LAK + Boltzmann transport predicts that hcp Ru(101̄1) with an O coverage of 16.2 atoms/nm², randomly deposited and annealed (mean of 2 samples, cut with its top layer 0.34 Å above the next, 105 Å² surface cell) (remark: the same calculation in r2SCAN missed its lab check) has a drift-momentum loss fraction 1 − p on electron scattering (specular = 0) of 0.868, a direction-averaged (ρ − ρ_bulk)·d per surface of a thick film of 7.80 μΩ cm nm, a surface-scattering contribution to the resistivity–thickness product per surface, thick-film limit, current along [12̄10] of 7.20 μΩ cm nm and a surface-scattering contribution to the resistivity–thickness product per surface, thick-film limit, current along [101̄2̄] of 8.40 μΩ cm nm.
PBEsol+SOC + Boltzmann transport predicts that fcc Ir(110) with a flat, clean surface (125 Å² surface cell) (remark: the same calculation in r2SCAN missed its lab check) has a drift-momentum loss fraction 1 − p on electron scattering (specular = 0) of 0.436, a direction-averaged (ρ − ρ_bulk)·d per surface of a thick film of 3.20 μΩ cm nm, a surface-scattering contribution to the resistivity–thickness product per surface, thick-film limit, current along [11̄0] of 2.36 μΩ cm nm, a surface-scattering contribution to the resistivity–thickness product per surface, thick-film limit, current along [001] of 4.05 μΩ cm nm, a drift-momentum loss fraction 1 − p on electron scattering, as calculated before relaxation (specular = 0) of 0.439 and a thickness-normalized surface resistivity contribution, Δρ·t per surface, thick film, hypothetical perfectly diffuse surface of 7.35 μΩ cm nm.
LAK + Boltzmann transport gives (110) face of CsCl-type RuSi with an isolated F adatom in each surface cell (simulation cell covering 96 Å² of surface) (remark: the same calculation in r2SCAN missed its lab check on pure metals; a wider cell would probably scatter more) a drift-momentum loss fraction 1 − p on electron scattering (specular = 0) of 0.358, a direction-averaged (ρ − ρ_bulk)·d per surface of a thick film of 11.57 μΩ cm nm, a surface-scattering contribution to the resistivity–thickness product per surface, thick-film limit, current along [001] of 7.39 μΩ cm nm, a surface-scattering contribution to the resistivity–thickness product per surface, thick-film limit, current along [11̄0] of 15.85 μΩ cm nm, a diffuse scattering cross-section per defect, σ_diff of 6.6 Å² and a surface-defect resistivity increase times thickness, referred to the clean surface, per 1 nm⁻² of defects of 2.12 μΩ cm nm.
r²SCAN + Boltzmann transport predicts that MnP-type RhSi(010) with one adsorbed F atom per cell (142 Å² surface cell) (remark: this method missed its lab check on pure metals) has a drift-momentum loss fraction 1 − p on electron scattering (specular = 0) of 0.723, a direction-averaged (ρ − ρ_bulk)·d per surface of a thick film of 143.93 μΩ cm nm, a surface-scattering contribution to the resistivity–thickness product per surface, thick-film limit, current along [100] of 238.54 μΩ cm nm, a surface-scattering contribution to the resistivity–thickness product per surface, thick-film limit, current along [001] of 49.28 μΩ cm nm, a diffuse scattering cross-section per defect, σ_diff of -1.2 Å² and a surface-defect resistivity increase times thickness, referred to the clean surface, per 1 nm⁻² of defects of -2.32 μΩ cm nm.
r²SCAN + Boltzmann transport predicts that fcc Rh(211) slab with a clean, flat surface (1×1 surface unit cell) (remark: this method missed its lab check) has a drift-momentum loss fraction 1 − p on electron scattering (specular = 0) of 0.803, a direction-averaged (ρ − ρ_bulk)·d per surface of a thick film of 4.73 μΩ cm nm, a surface-scattering contribution to the resistivity–thickness product per surface, thick-film limit, current along [011̄] of 3.98 μΩ cm nm, a surface-scattering contribution to the resistivity–thickness product per surface, thick-film limit, current along [11̄1̄] of 5.48 μΩ cm nm, a drift-momentum loss fraction 1 − p on electron scattering, as calculated before relaxation (specular = 0) of 0.786 and a thickness-normalized surface resistivity contribution, Δρ·t per surface, thick film, hypothetical perfectly diffuse surface of 5.89 μΩ cm nm.
PBEsol + Boltzmann transport predicts that Al-terminated CsCl-type NiAl(100) under a thin melt-quenched Si3N4 layer (overlayer of 48 atoms/nm², configurational average (n = 2), 131 Å² surface supercell) (remark: the same calculation in r2SCAN missed its lab check on pure metals; a learned potential made the layer) has a drift-momentum loss fraction 1 − p on electron scattering (specular = 0) of 0.796 and a resistivity size-effect coefficient per surface, Δρ × t, thick-film limit of 9.13 μΩ cm nm.
r²SCAN + Boltzmann transport gives CsCl-type RuAl(110) with a flat, clean surface (101 Å² surface cell) (remark: this method missed its lab check on pure metals) a drift-momentum loss fraction 1 − p on electron scattering (specular = 0) of 0.411, a direction-averaged (ρ − ρ_bulk)·d per surface of a thick film of 4.49 μΩ cm nm, a surface-scattering contribution to the resistivity–thickness product per surface, thick-film limit, current along [001] of 0.49 μΩ cm nm, a surface-scattering contribution to the resistivity–thickness product per surface, thick-film limit, current along [11̄0] of 8.48 μΩ cm nm, a drift-momentum loss fraction 1 − p on electron scattering, as calculated before relaxation (specular = 0) of 0.412 and a thickness-normalized surface resistivity contribution, Δρ·t per surface, thick film, hypothetical perfectly diffuse surface of 10.91 μΩ cm nm.
PBEsol + Boltzmann transport predicts that Zr-terminated Zr₂Si(110) surface, CuAl₂ structure type, atomically flat and clean ((Si) subsurface layer 0.87 Å below the top layer as cut, p(1×1) cell) (remark: the same calculation in r2SCAN missed its lab check on pure metals) has a drift-momentum loss fraction 1 − p on electron scattering (specular = 0) of 0.264, a direction-averaged (ρ − ρ_bulk)·d per surface of a thick film of 8.02 μΩ cm nm, a surface-scattering contribution to the resistivity–thickness product per surface, thick-film limit, current along [001] of 3.47 μΩ cm nm, a surface-scattering contribution to the resistivity–thickness product per surface, thick-film limit, current along [11̄0] of 12.55 μΩ cm nm, a drift-momentum loss fraction 1 − p on electron scattering, as calculated before relaxation (specular = 0) of 0.216 and a thickness-normalized surface resistivity contribution, Δρ·t per surface, thick film, hypothetical perfectly diffuse surface of 30.36 μΩ cm nm.
LAK + Boltzmann transport predicts that Si-terminated MnP-type NiSi(001) with 15.6 O atoms per nm², deposited at random and annealed (configurational average over 2 samples, terminating layer 0.59 Å above the subsurface (Ni) layer as cut, surface cell of 103 Å²) (remark: the same calculation in r2SCAN missed its lab check on pure metals; the bare face reconstructs in this cell) has a drift-momentum loss fraction 1 − p on electron scattering (specular = 0) of 0.543, a direction-averaged (ρ − ρ_bulk)·d per surface of a thick film of 9.74 μΩ cm nm, a surface-scattering contribution to the resistivity–thickness product per surface, thick-film limit, current along [010] of 15.00 μΩ cm nm and a surface-scattering contribution to the resistivity–thickness product per surface, thick-film limit, current along [100] of 4.56 μΩ cm nm.
LAK + Boltzmann transport predicts that bcc W(110) with 7.9 × 10¹⁴ atoms/cm² of randomly deposited O after a post-deposition anneal (2-sample average, 114 Å² lateral cell) (remark: the same calculation in r2SCAN missed its lab check) has a drift-momentum loss fraction 1 − p on electron scattering (specular = 0) of 0.550, a direction-averaged (ρ − ρ_bulk)·d per surface of a thick film of 8.97 μΩ cm nm, a surface-scattering contribution to the resistivity–thickness product per surface, thick-film limit, current along [001] of 12.47 μΩ cm nm and a surface-scattering contribution to the resistivity–thickness product per surface, thick-film limit, current along [11̄0] of 5.44 μΩ cm nm.
r²SCAN + Boltzmann transport gives (010) face of MnP-type PdSi with an isolated N adatom in each surface cell (simulation cell covering 137 Å² of surface) (remark: this method missed its lab check on pure metals) a drift-momentum loss fraction 1 − p on electron scattering (specular = 0) of 0.744, a direction-averaged (ρ − ρ_bulk)·d per surface of a thick film of 17.10 μΩ cm nm, a surface-scattering contribution to the resistivity–thickness product per surface, thick-film limit, current along [100] of 14.47 μΩ cm nm, a surface-scattering contribution to the resistivity–thickness product per surface, thick-film limit, current along [001] of 19.73 μΩ cm nm, a diffuse scattering cross-section per defect, σ_diff of 40.5 Å² and a surface-defect resistivity increase times thickness, referred to the clean surface, per 1 nm⁻² of defects of 9.32 μΩ cm nm.
PBEsol + Boltzmann transport gives Pnma Rh2Si(010) under a thin melt-quenched SiO2 layer (overlayer of 37 atoms/nm², configurational average (n = 2), 80 Å² surface supercell) (remark: the same calculation in r2SCAN missed its lab check on pure metals; a learned potential made the layer; a wider cell would probably scatter more) a drift-momentum loss fraction 1 − p on electron scattering (specular = 0) of 0.646, a direction-averaged (ρ − ρ_bulk)·d per surface of a thick film of 14.68 μΩ cm nm, a surface-scattering contribution to the resistivity–thickness product per surface, thick-film limit, current along [100] of 19.58 μΩ cm nm and a surface-scattering contribution to the resistivity–thickness product per surface, thick-film limit, current along [001] of 9.79 μΩ cm nm.
LAK + Boltzmann transport predicts that fcc Cu(111) slab with a clean, flat surface (1×1 surface unit cell) (remark: the same calculation in r2SCAN missed its lab check) has a drift-momentum loss fraction 1 − p on electron scattering (specular = 0) of 0.202, a resistivity size-effect coefficient per surface, Δρ × t, thick-film limit of 2.38 μΩ cm nm, a drift-momentum loss fraction 1 − p on electron scattering, as calculated before relaxation (specular = 0) of 0.202 and a thickness-normalized surface resistivity contribution, Δρ·t per surface, thick film, hypothetical perfectly diffuse surface of 11.74 μΩ cm nm.
LAK + Boltzmann transport predicts that CsCl-type NiAl(110) roughened by a two-layer-high mound of about one monolayer of its own atoms (simulation cell covering 93 Å² of surface) (remark: the same calculation in r2SCAN missed its lab check on pure metals) has a drift-momentum loss fraction 1 − p on electron scattering (specular = 0) of 0.896, a direction-averaged (ρ − ρ_bulk)·d per surface of a thick film of 12.46 μΩ cm nm, a surface-scattering contribution to the resistivity–thickness product per surface, thick-film limit, current along [001] of 8.51 μΩ cm nm and a surface-scattering contribution to the resistivity–thickness product per surface, thick-film limit, current along [11̄0] of 16.43 μΩ cm nm.
r²SCAN + Boltzmann transport predicts that fcc Al(111) with an ordered adlayer of one O atom per primitive surface cell (primitive surface cell) (remark: this method missed its lab check; the layer's order was imposed; the layer has no moiré or disorder to scatter from) has a drift-momentum loss fraction 1 − p on electron scattering (specular = 0) of 0.722 and a resistivity size-effect coefficient per surface, Δρ × t, thick-film limit of 6.84 μΩ cm nm.
LAK + Boltzmann transport gives fcc Ir(100) capped with a thin melt-quenched Al₂O₃ layer (overlayer of 51 atoms/nm², configurational average (n = 2), 118 Å² surface supercell) (remark: the same calculation in r2SCAN missed its lab check; a learned potential made the layer) a drift-momentum loss fraction 1 − p on electron scattering (specular = 0) of 0.667 and a resistivity size-effect coefficient per surface, Δρ × t, thick-film limit of 5.01 μΩ cm nm.